Computed values

compound  symmetry  theory  result
MnP4O11  P-1  r2SCAN+U shifted to the HSE06 gap  refractive index at 589 nm for light polarized at 43° to b 1.59; principal refractive index at 589 nm (axis inclined 15° to c) 1.59; RI at 589 nm (vibration direction 57° from a) 1.61
MoWTe$_{2}$Se$_{2}$  P$\bar{3}$m1, No. 164  r2SCAN+rVV10 shifted to the HSE06 gap  ordinary-ray index of refraction at a wavelength of 589 nm 4.63; refractive index n$_{c}$ at 589 nm 3.66
NpInNaBr$_{6}$  P$\bar{3}$1c, No. 163  r2SCAN+rVV10 shifted to the HSE06 gap  ordinary-ray index of refraction at a wavelength of 589 nm 1.70; refractive index n$_{c}$ at 589 nm 1.44
Ca2FeTaO6  P21/m  r2SCAN+U shifted to the HSE06 gap  RI at 589 nm (vibration direction 21° from a) 2.17; principal refractive index at 589 nm (axis inclined 21° to c) 2.18; b-axis refractive index at 589 nm 2.19
Ba$_{2}$OS  Pmn2$_{1}$, No. 31  r2SCAN+rVV10 shifted to the HSE06 gap  refractive index n$_{a}$ at 589 nm 2.12; b-axis refractive index at 589 nm 2.14; refractive index n$_{c}$ at 589 nm 2.14
Am(HF)(BF4)2F  P21/m  r2SCAN shifted to the HSE06 gap  principal refractive index at 589 nm (axis inclined 33° to c) 1.41; b-axis refractive index at 589 nm 1.43; RI at 589 nm (vibration direction 56° from a) 1.43
AlRbP$_{2}$S$_{7}$  C2, No. 5  r2SCAN+rVV10 shifted to the HSE06 gap  589 nm index of refraction with vibration direction nearly normal to (001) 2.19; b-axis refractive index at 589 nm 2.30; RI at 589 nm (vibration direction 4° from a) 2.37
Na$_{5}$Ni$_{2}$C$_{2}$O$_{14}$P$_{2}$  Pm, No. 6  r2SCAN+U shifted to the HSE06 gap  refractive index at 589 nm for light polarized at 34° to b 1.44; principal refractive index at 589 nm (axis inclined 46° to c) 1.75; principal refractive index at 589 nm (axis inclined 45° to c) 1.75
ScK$_{3}$Sb$_{2}$O$_{6}$  P$\bar{3}$m1, No. 164  r2SCAN shifted to the HSE06 gap  ordinary-ray index of refraction at a wavelength of 589 nm 2.00; refractive index n$_{c}$ at 589 nm 1.89
Li$_{2}$Na$_{3}$I$_{3}$Br$_{2}$  I4/mmm, No. 139  r2SCAN shifted to the HSE06 gap+SOC  ordinary-ray index of refraction at a wavelength of 589 nm 1.84; refractive index n$_{c}$ at 589 nm 1.83
TmSm$_{2}$Rb$_{3}$Te$_{6}$  C2/m, No. 12  r2SCAN+rVV10 shifted to the HSE06 gap  refractive index at 589 nm normal to the ab plane 2.58; b-axis refractive index at 589 nm 2.87; refractive index n$_{a}$ at 589 nm 2.87
C$_{18}$H$_{28}$N$_{2}$O$_{9}$  C2, No. 5  r2SCAN+rVV10 shifted to the HSE06 gap  589 nm index of refraction with vibration direction nearly normal to (001) 1.60; b-axis refractive index at 589 nm 1.72; RI at 589 nm (vibration direction 9° from a) 1.74
In$_{2}$SrSe$_{4}$  Fddd, No. 70  r2SCAN+rVV10 shifted to the HSE06 gap  refractive index n$_{a}$ at 589 nm 2.91; b-axis refractive index at 589 nm 2.60; refractive index n$_{c}$ at 589 nm 2.62
OsSrF$_{6}$  P$\bar{1}$, No. 2  r2SCAN shifted to the HSE06 gap  refractive index at 589 nm for light polarized at 30° to b 1.63; principal refractive index at 589 nm (axis inclined 24° to c) 1.65; RI at 589 nm (vibration direction 51° from a) 1.70
Rb$_{5}$PSe$_{4}$F$_{2}$  Amm2, No. 38  r2SCAN+rVV10 shifted to the HSE06 gap  refractive index n$_{a}$ at 589 nm 1.89; b-axis refractive index at 589 nm 1.86; refractive index n$_{c}$ at 589 nm 1.88
Nb$_{2}$TeS$_{3}$  Pm, No. 6  r2SCAN+rVV10 shifted to the HSE06 gap  589 nm index of refraction with vibration direction nearly normal to (001) 2.73; refractive index at 589 nm for light polarized at 36° to b 3.08; RI at 589 nm (vibration direction 36° from a) 3.26
Rb3Pb2I2Br5  I4/mmm  r2SCAN+rVV10 shifted to the HSE06 gap  ordinary-ray index of refraction at a wavelength of 589 nm 2.17; refractive index n$_{c}$ at 589 nm 2.16
LaTlLi$_{2}$O$_{4}$  I$\bar{4}$2m, No. 121  r2SCAN shifted to the HSE06 gap  ordinary-ray index of refraction at a wavelength of 589 nm 2.15; refractive index n$_{c}$ at 589 nm 2.16
Li$_{2}$O$_{2}$Br$_{2}$  C2/m, No. 12  r2SCAN+rVV10 shifted to the HSE06 gap  principal refractive index at 589 nm (axis inclined 26° to c) 1.65; b-axis refractive index at 589 nm 1.70; RI at 589 nm (vibration direction 39° from a) 1.76
PuNpO$_{6}$  P$\bar{1}$, No. 2  r2SCAN+rVV10 shifted to the HSE06 gap  principal refractive index at 589 nm (axis inclined 40° to c) 2.32; RI at 589 nm (vibration direction 22° from a) 2.63; principal refractive index at 589 nm (axis inclined 50° to c) 2.75
PuCuF$_{6}$  P$\bar{1}$, No. 2  r2SCAN shifted to the HSE06 gap  refractive index at 589 nm for light polarized at 51° to b 1.62; RI at 589 nm (vibration direction 27° from a) 1.64; principal refractive index at 589 nm (axis inclined 40° to c) 1.70
KNaMgTe2  I-4m2  r2SCAN+rVV10 shifted to the HSE06 gap  ordinary-ray index of refraction at a wavelength of 589 nm 2.36; refractive index n$_{c}$ at 589 nm 2.44
C19H16N4O  Cc  r2SCAN+rVV10 shifted to the HSE06 gap  principal refractive index at 589 nm (axis inclined 26° to c) 1.74; b-axis refractive index at 589 nm 1.98; RI at 589 nm (vibration direction 37° from a) 2.06
Os$_{2}$MgO$_{6}$  P4$_{2}$/mnm, No. 136  r2SCAN shifted to the HSE06 gap  ordinary-ray index of refraction at a wavelength of 589 nm 3.58; refractive index n$_{c}$ at 589 nm 4.69